Simulation summary

| Formula | Space group | Method | Density [g/cc] | Cohesive energy [eV/atom] | DOS at the Fermi level [per eV per atom] |
|---|---|---|---|---|---|
| TaCrH3 | P4/nmm, #129 | DFT (r2SCAN) | 9.30 | 3.74 | 0.229 |